At the HSE06 level, WO3 (tungstic oxide) in I23 shows a calculated Eg^dir of 3.04 eV. Experiment gives WO3 (P21/c) a smallest direct gap of 3.5 eV (direct optical gap, photoelectrochemical).
At the r2SCAN level, Th2RuHgPb2 in P63mc shows a heat of formation of -0.36 eV atom⁻¹.
At the PBE level, RuPS in P21/c shows a heat of formation of -0.67 eV atom⁻¹.
According to r2SCAN, Na2YbCdSb2 in Pmc21 has a calculated density of 5.78 g/cc, an E_hull (compound itself excluded from the hull) of -21 meV per atom and a cohesive energy Ec of 2.45 eV atom⁻¹.
At the r2SCAN level, double perovskite Sr2NiUO6 shows a maximum magnetic moment on an individual atom of 1.62 Bohr magnetons, a magnetization of 0.00 T and an energy of the lowest non-ferromagnetic order relative to the ferromagnetic state of -1 meV per magnetic atom.
According to PBE, RuTa2S2 in I4/mmm has a calculated density of 11.46 g/cc, an E_hull (compound itself excluded from the hull) of 266 meV per atom, a cohesive energy Ec of 6.37 eV atom⁻¹ and a total density of states (TDOS) at EF of 0.36 per eV per atom.
At the PBE level, LaAg2Sn in Fm-3m shows a net magnetization of 0.00 μ_B/atom.
According to r2SCAN, YRh2B2 in Fddd has a calculated VBM–CBM gap of 0.00 eV.
At the r²SCAN+rVV10 level, NaTiF5 in P21/c shows a heat of formation of -3.52 eV atom⁻¹.
At the HSE06 level, Cs2KAuF6 in I4/mmm shows a calculated Eg^dir of 3.13 eV.
At the r2SCAN level, LaO(O2) in Cmcm shows a bulk elastic modulus of 98 GPa.
At the r2SCAN level, TiAu in P4/nmm (no spin) shows a calculated density of 12.01 g/cc, a cohesive energy Ec of 4.41 eV atom⁻¹ and a total density of states (TDOS) at EF of 1.35 per eV per atom.